crystal & space group & system & method & remark & result \\
\hline
FeCoO$_3$ & R$\bar{3}$, #148 & - & r2SCAN & - & calculated band gap 1.22 eV \\
Hf$_2$AgSe$_4$ & P2/c, #13 & - & r2SCAN+rVV10 & - & density 7.70 g/cm³; energy above competing phases 34 meV/atom; cohesive energy 5.20 eV/atom; states at Fermi level 0.14 per eV per atom \\
AlTiMn$_2$ & Fm$\bar{3}$m, #225 & - & r2SCAN & - & energy of formation -0.30 eV per atom \\
Mn$_2$CuSrO$_5$ & P2$_1$/c, #14 & - & r2SCAN+U & - & net moment 0.00 μB per atom \\
ZrTa2C2 & Fddd & - & r2SCAN & - & volume 13.7 Å³ per atom \\
CrLu$_3$Pr$_3$SbTe & P$\bar{6}$2m, #189 & - & r2SCAN & - & shear modulus 35 GPa; Young's modulus 86 GPa \\
Co$_2$Mn$_3$SiO$_{12}$H$_2$ & Pm, #6 & - & r2SCAN+rVV10 & - & energy of formation -1.87 eV per atom \\
Sb$_2$Po$_2$Te & R$\bar{3}$m, #166 & (0001) facet & r2SCAN+D4 & - & ionization potential 4.60 eV \\
Zr$_4$C$_3$N & R$\bar{3}$m, #166 & - & r2SCAN & - & volume 12.8 Å³ per atom \\
Au2(O2)F6 & Ibam & - & r2SCAN+rVV10 & - & density 5.79 g/cm³; energy above competing phases 23 meV/atom; cohesive energy 2.78 eV/atom \\
IrSr$_2$SiSe$_6$ & P2$_1$, #4 & - & r2SCAN & - & net moment 0.00 μB per atom \\
WCrO$_3$ & R$\bar{3}$, #148 & - & r2SCAN+U & - & energy of formation -1.98 eV per atom \\
Sc2SbTe5 & P2/m & - & r2SCAN+rVV10 & - & energy of formation -0.86 eV per atom \\
Mo$_5$P$_3$ & P2$_1$/m, #11 & - & r2SCAN+rVV10 & - & density 8.30 g/cm³; energy above competing phases 30 meV/atom; cohesive energy 5.60 eV/atom; states at Fermi level 0.51 per eV per atom \\
Ba2CuCoN2 & P21/m & - & r2SCAN & - & volume 21.0 Å³ per atom \\
ReN2 & Pa-3 & - & r2SCAN & - & net moment 0.00 μB per atom \\
Ti$_2$Mn$_2$CoCdO$_8$ & Imm2, #44 & - & r2SCAN+U & - & gain of a spin spiral over the lowest collinear order 1.7 meV per magnetic atom; twist of the spin spiral 414 ° per nm; period of the spin spiral 9 Å; angle from collinear of the spiral's nearest spins that turn 85 ° \\
Ni$_3$CaSe$_4$ & R$\bar{3}$m, #166 & - & r2SCAN & the magnetic order is undecided & largest atomic moment 1.12 μB; magnetisation 0.00 T; size of the spin polarisation at Fermi level 0.00 % \\
Mn$_2$HfC$_2$ & P6$_3$/mmc, #194 & - & r2SCAN & - & energy of formation -0.26 eV per atom \\
Cu$_2$BaO$_3$ & I4$_1$/amd, #141 & - & a test of r2SCAN+U's magnetic order (no splitting calculated) & not an altermagnet & mean altermagnetic splitting in HSE06 0.000 eV \\
Fe$_{12}$RbSi$_{16}$O$_{48}$ & C2, #5 & - & r2SCAN+U+rVV10 & - & shear modulus 25 GPa; Young's modulus 67 GPa \\
YReN3 & Pnma & - & r2SCAN & - & volume 11.5 Å³ per atom \\
Re$_4$Al$_6$La$_6$Sr$_6$Ba$_3$O$_{35}$ & Immm, #71 & - & r2SCAN & - & bulk modulus 166 GPa \\
Ti$_2$Sc$_{16}$Fe$_3$Cu$_{15}$O$_{37}$N$_2$ & P$\bar{6}$2m, #189 & - & r2SCAN+U & - & volume 12.4 Å³ per atom \\